Task: estimate the ωB97M-V//ωB97X-D3(BJ) result for gaseous SnH3(NH2) (name: amidotrihydridotin) (remark: not checked against measurements).
Answer: vertical ionisation energy (VIE) 9.57 eV and AIE 8.76 eV

Task: estimate the r2SCAN-D4//ωB97X-D3(BJ) result for gaseous CF3COMe (name: 1,1,1-trifluoroacetone) (remark: this method's mean absolute error is over its lab check's limit).
Answer: vertical ionisation energy (VIE) 10.48 eV and EA_ad 0.36 eV

Q: What does B2GP-PLYP-D3(BJ)//ωB97X-D3(BJ) give for gaseous PCl2(NEtMe) (name: dichloro(ethylmethylamino)phosphine) (remark: not checked against measurements)?
A: The vertical ionisation energy (VIE) is 9.24 eV, the EA_ad is 0.80 eV and the vertical electron detachment energy of the anion is 3.02 eV.

Task: estimate the B2GP-PLYP-D3(BJ)//ωB97X-D3(BJ) result for gaseous SnH3(CF3) (name: trihydrido(trifluoromethyl)tin) (remark: not checked against measurements).
Answer: vertical ionisation energy (VIE) 11.29 eV, AIE 9.89 eV, EA_ad 0.19 eV and vertical electron detachment energy of the anion 1.90 eV

Q: What does ωB97M-V//ωB97X-D3(BJ) give for gaseous SiCl3(SH) (name: trichloro(sulfanyl)silane) (remark: not checked against measurements)?
A: The vertical ionisation energy (VIE) is 10.47 eV, the AIE is 10.00 eV, the EA_ad is 0.62 eV and the vertical electron detachment energy of the anion is 2.76 eV.

Q: What does CCSD(T)//ωB97X-D3(BJ) give for gaseous FeCp (name: (cyclopentadienyl)iron) (remark: a ground state's spin is unsure)?
A: The vertical ionisation energy (VIE) is 6.93 eV and the AIE is 6.72 eV.

Q: What does ωB97M-V//ωB97X-D3(BJ) give for gaseous PdMe2 (name: dimethylpalladium) (remark: not checked against measurements)?
A: The vertical ionisation energy (VIE) is 8.25 eV, the AIE is 8.17 eV and the EA_ad is 0.88 eV.

Task: estimate the PBE0-D3(BJ)//ωB97X-D3(BJ) result for gaseous AlCl2(StBu) (name: (tert-butanethiolato)dichloroaluminium) (remark: not checked against measurements).
Answer: vertical ionisation energy (VIE) 9.31 eV, AIE 8.78 eV, EA_ad 1.12 eV and vertical electron detachment energy of the anion 2.26 eV

Task: estimate the r2SCAN-D4//ωB97X-D3(BJ) result for gaseous ZrCl2(OtBu) (name: (tert-butoxo)dichlorozirconium) (remark: not checked against measurements).
Answer: vertical ionisation energy (VIE) 7.13 eV, AIE 6.85 eV, vertical electron affinity 0.65 eV, EA_ad 0.73 eV and vertical electron detachment energy of the anion 0.79 eV

Task: estimate the r2SCAN-D4//ωB97X-D3(BJ) result for gaseous TaCl4(OCH2CF3) (name: tetrachloro(2,2,2-trifluoroethoxo)tantalum) (remark: not checked against measurements).
Answer: vertical ionisation energy (VIE) 10.42 eV, adiabatic ionization potential with rearrangement of the cation 9.71 eV, vertical electron affinity 1.43 eV, EA_ad 2.14 eV and vertical electron detachment energy of the anion 2.48 eV

Task: estimate the ωB97M-V//ωB97X-D3(BJ) result for gaseous AlH2(NHMe) (name: dihydrido(methylamido)aluminium).
Answer: vertical ionisation energy (VIE) 9.16 eV

Task: estimate the PBE0-D3(BJ)//ωB97X-D3(BJ) result for gaseous GeCl3(OCH2CF3) (name: trichloro(2,2,2-trifluoroethoxy)germane) (remark: not checked against measurements).
Answer: vertical ionisation energy (VIE) 11.15 eV, AIE 10.48 eV, vertical electron affinity 0.48 eV, EA_ad 2.03 eV and vertical electron detachment energy of the anion 3.71 eV

Task: estimate the B2GP-PLYP-D3(BJ)//ωB97X-D3(BJ) result for gaseous SnMe3(OSiMe3) (name: trimethyl(trimethylsiloxo)tin) (remark: not checked against measurements).
Answer: vertical ionisation energy (VIE) 9.45 eV and AIE 8.60 eV

Task: estimate the PBE0-D3(BJ)//ωB97X-D3(BJ) result for gaseous GeMe2F2 (name: difluorodimethylgermane) (remark: not checked against measurements).
Answer: vertical ionisation energy (VIE) 11.08 eV and AIE 10.40 eV

Task: estimate the r2SCAN-D4//ωB97X-D3(BJ) result for gaseous Ni(C2Me2)(CO)2 (name: (2-butyne)dicarbonylnickel) (remark: not checked against measurements; the double hybrid and the other functionals disagree).
Answer: vertical ionisation energy (VIE) 7.98 eV and AIE 7.89 eV

Q: What does ωB97M-V//ωB97X-D3(BJ) give for gaseous FeH2(CO)2 (name: dicarbonyldihydridoiron) (remark: not checked against measurements)?
A: The vertical ionisation energy (VIE) is 8.97 eV, the adiabatic ionization potential with rearrangement of the cation is 6.57 eV and the vertical electron affinity is 1.05 eV.